1. graphite (carbon) (No. 194), uniaxial strain ε = -4.5% along [11-20]: GFN1-xTB (tight binding) ΔE vs. the undeformed cell 61.96 meV/atom, σ_uniaxial (tensile > 0) -53.13 GPa